{"formula": "Ca6AuZn5", "sg": "Cmmm", "xc": "DFT (r2SCAN)", "5d orbital population per Au atom (occupied states)": 9.8, "occupied Au 5d band centre relative to EF [eV]": -4.60, "3d orbital population per Zn atom (occupied states)": 10, "occupied Zn 3d band centre relative to EF [eV]": -7.18}
{"formula": "AgIrO4Pd", "sg": "Imma", "xc": "DFT (r2SCAN)", "4d orbital population per Ag atom (occupied states)": 9.8, "occupied Ag 4d band centre relative to EF [eV]": -2.52, "4d orbital population per Pd atom (occupied states)": 8.5, "occupied Pd 4d band centre relative to EF [eV]": -2.47, "5d orbital population per Ir atom (occupied states)": 6.5, "occupied Ir 5d band centre relative to EF [eV]": -3.92}
{"formula": "ordered Mg0.4Cd0.6Se", "sg": "I-4m2", "xc": "r²SCAN+rVV10", "4d orbital population per Cd atom (occupied states)": 10, "centre of gravity of the occupied Cd 4d states with respect to the top of the valence band [eV]": -7.61, "4p orbital population per Se atom (occupied states)": 5.3, "centre of gravity of the occupied Se 4p states with respect to the top of the valence band [eV]": -1.78}
{"formula": "Ag3AuSr6", "sg": "P21/m", "xc": "DFT (r2SCAN)", "4d orbital population per Ag atom (occupied states)": 9.9, "occupied Ag 4d band centre relative to EF [eV]": -5.05, "5d orbital population per Au atom (occupied states)": 9.9, "occupied Au 5d band centre relative to EF [eV]": -4.66}
{"formula": "La3Pd2PtIn3", "sg": "P-62m", "xc": "DFT (r2SCAN)", "5d orbital population per Pt atom (occupied states)": 8.9, "occupied Pt 5d band centre relative to EF [eV]": -3.30, "5s orbital population per In atom (occupied states)": 1.2, "occupied In 5s band centre relative to EF [eV]": -5.56, "5p orbital population per In atom (occupied states)": 2.0, "occupied In 5p band centre relative to EF [eV]": -2.25}
{"formula": "C22H15ClN2", "sg": "P-1", "xc": "r²SCAN+rVV10", "2p orbital population per C atom (occupied states)": 2.8, "centre of gravity of the occupied C 2p states with respect to the top of the valence band [eV]": -5.34, "1s orbital population per H atom (occupied states)": 0.7, "centre of gravity of the occupied H 1s states with respect to the top of the valence band [eV]": -6.30, "2p orbital population per N atom (occupied states)": 3.1, "centre of gravity of the occupied N 2p states with respect to the top of the valence band [eV]": -4.85}
{"formula": "Mo2RhV3", "sg": "P4/mmm", "xc": "DFT (r2SCAN)", "3d orbital population per V atom (occupied states)": 3.8, "occupied V 3d band centre relative to EF [eV]": -2.07, "4d orbital population per Mo atom (occupied states)": 5.4, "occupied Mo 4d band centre relative to EF [eV]": -2.41, "4d orbital population per Rh atom (occupied states)": 8.3, "occupied Rh 4d band centre relative to EF [eV]": -3.53}
{"formula": "C13H9AlBCl6N", "sg": "P-1", "xc": "r²SCAN+rVV10", "2p orbital population per B atom (occupied states)": 1.3, "centre of gravity of the occupied B 2p states with respect to the top of the valence band [eV]": -5.61, "2p orbital population per C atom (occupied states)": 2.8, "centre of gravity of the occupied C 2p states with respect to the top of the valence band [eV]": -4.95, "3p orbital population per Cl atom (occupied states)": 5.4, "centre of gravity of the occupied Cl 3p states with respect to the top of the valence band [eV]": -2.53}
{"formula": "Mn2O6Pa", "sg": "I4/mmm", "xc": "r²SCAN+U", "3d orbital population per Mn atom (occupied states)": 4.9, "occupied Mn 3d band centre relative to EF [eV]": -4.22, "6d orbital population per Pa atom (occupied states)": 1.4, "occupied Pa 6d band centre relative to EF [eV]": -3.80, "5f orbital population per Pa atom (occupied states)": 1.4, "occupied Pa 5f band centre relative to EF [eV]": -2.22}
{"formula": "C30H30N2O16Y2", "sg": "P-1", "xc": "r²SCAN+rVV10", "2p orbital population per N atom (occupied states)": 2.9, "centre of gravity of the occupied N 2p states with respect to the top of the valence band [eV]": -3.91, "1s orbital population per H atom (occupied states)": 0.6, "centre of gravity of the occupied H 1s states with respect to the top of the valence band [eV]": -5.05, "4d orbital population per Y atom (occupied states)": 1.1, "centre of gravity of the occupied Y 4d states with respect to the top of the valence band [eV]": -3.40}
{"formula": "Ba2HoInSe5", "sg": "Cmc21", "xc": "r²SCAN+rVV10", "4p orbital population per Se atom (occupied states)": 4.9, "centre of gravity of the occupied Se 4p states with respect to the top of the valence band [eV]": -1.61}
{"formula": "NpO6PtRb2", "sg": "I4/mmm", "xc": "DFT (r2SCAN)", "5f orbital population per Np atom (occupied states)": 3.6, "occupied Np 5f band centre relative to EF [eV]": -2.95, "2p orbital population per O atom (occupied states)": 4.6, "occupied O 2p band centre relative to EF [eV]": -3.59}
{"formula": "Au3Bi2Ga", "sg": "Imm2", "xc": "DFT (r2SCAN)", "6s orbital population per Bi atom (occupied states)": 1.9, "occupied Bi 6s band centre relative to EF [eV]": -10.92, "6p orbital population per Bi atom (occupied states)": 3.1, "occupied Bi 6p band centre relative to EF [eV]": -3.36}
{"formula": "Ir2La2Mg3PtY", "sg": "Amm2", "xc": "DFT (r2SCAN)", "5d orbital population per Ir atom (occupied states)": 8.3, "occupied Ir 5d band centre relative to EF [eV]": -2.39, "5d orbital population per Pt atom (occupied states)": 9.3, "occupied Pt 5d band centre relative to EF [eV]": -3.48}
{"formula": "Au3Ga5Sc2", "sg": "Cmc21", "xc": "DFT (r2SCAN)", "3d orbital population per Sc atom (occupied states)": 1.9, "occupied Sc 3d band centre relative to EF [eV]": -2.11, "5d orbital population per Au atom (occupied states)": 9.5, "occupied Au 5d band centre relative to EF [eV]": -5.75, "4s orbital population per Ga atom (occupied states)": 1.2, "occupied Ga 4s band centre relative to EF [eV]": -6.76}
{"formula": "LiO8SbTa2", "sg": "Cmmm", "xc": "DFT (r2SCAN)", "5d orbital population per Ta atom (occupied states)": 2.3, "centre of gravity of the occupied Ta 5d states with respect to the top of the valence band [eV]": -4.03, "5s orbital population per Sb atom (occupied states)": 0.6, "centre of gravity of the occupied Sb 5s states with respect to the top of the valence band [eV]": -8.33, "5p orbital population per Sb atom (occupied states)": 1.0, "centre of gravity of the occupied Sb 5p states with respect to the top of the valence band [eV]": -5.07}
{"formula": "Cl6LiMnSr", "sg": "C2", "xc": "r²SCAN+U+rVV10", "3d orbital population per Mn atom (occupied states)": 5.0, "centre of gravity of the occupied Mn 3d states with respect to the top of the valence band [eV]": -3.78, "3p orbital population per Cl atom (occupied states)": 5.6, "centre of gravity of the occupied Cl 3p states with respect to the top of the valence band [eV]": -1.93}
{"formula": "Al16Co7Sc6", "sg": "Fm-3m", "xc": "DFT (r2SCAN)", "3d orbital population per Sc atom (occupied states)": 1.9, "occupied Sc 3d band centre relative to EF [eV]": -1.93, "3d orbital population per Co atom (occupied states)": 8.1, "occupied Co 3d band centre relative to EF [eV]": -1.74, "3p orbital population per Al atom (occupied states)": 2.4, "occupied Al 3p band centre relative to EF [eV]": -3.68}
{"formula": "LaRh2Y", "sg": "Amm2", "xc": "DFT (r2SCAN)", "4d orbital population per Rh atom (occupied states)": 8.4, "occupied Rh 4d band centre relative to EF [eV]": -2.02}
{"formula": "GaNi2Pt6", "sg": "C2/m", "xc": "DFT (r2SCAN)", "3d orbital population per Ni atom (occupied states)": 8.7, "occupied Ni 3d band centre relative to EF [eV]": -2.14, "5d orbital population per Pt atom (occupied states)": 9.0, "occupied Pt 5d band centre relative to EF [eV]": -3.54, "4s orbital population per Ga atom (occupied states)": 1.2, "occupied Ga 4s band centre relative to EF [eV]": -7.85}
{"formula": "PtRu4Y5", "sg": "P4/mmm", "xc": "DFT (r2SCAN)", "4d orbital population per Y atom (occupied states)": 2.0, "occupied Y 4d band centre relative to EF [eV]": -1.93, "4d orbital population per Ru atom (occupied states)": 7.5, "occupied Ru 4d band centre relative to EF [eV]": -1.44, "5d orbital population per Pt atom (occupied states)": 9.0, "occupied Pt 5d band centre relative to EF [eV]": -3.29}
{"formula": "BaAgInSe3", "sg": "P21/m", "xc": "r²SCAN+rVV10", "5p orbital population per In atom (occupied states)": 1.6, "4p orbital population per Se atom (occupied states)": 4.9, "centre of gravity of the occupied Se 4p states with respect to the top of the valence band [eV]": -2.34}
{"formula": "Ti", "sg": "Cmcm", "xc": "DFT (r2SCAN)", "3d orbital population per Ti atom (occupied states)": 3.0, "occupied Ti 3d band centre relative to EF [eV]": -1.27}
{"formula": "CsO8S2Y", "sg": "P-3", "xc": "DFT (r2SCAN)", "5p orbital population per Cs atom (occupied states)": 6.0, "centre of gravity of the occupied Cs 5p states with respect to the top of the valence band [eV]": -5.28, "4d orbital population per Y atom (occupied states)": 1.1, "centre of gravity of the occupied Y 4d states with respect to the top of the valence band [eV]": -4.00, "3p orbital population per S atom (occupied states)": 1.2, "centre of gravity of the occupied S 3p states with respect to the top of the valence band [eV]": -5.86}